* ErZr3Ir2 [Fd-3m]: r2SCAN meta-GGA (remark: 4f moments left out) net magnetization 0.00 Bohr magnetons per atom
* Ta5Al3C [P63/mcm]: r2SCAN meta-GGA mass density 11.95 g/cm^3, ΔE vs. competing phases 42 meV per atom, cohesive energy 6.87 eV/atom, total DOS at the Fermi energy 0.30 per eV per atom
* (H3O)4PtHfF12 [P-1]: r2SCAN+rVV10 net magnetization 0.00 Bohr magnetons per atom
* SrLaPd [Cmcm]: r2SCAN+rVV10 formation energy E_f of the most favorable swap defect between two different elements 0.80 eV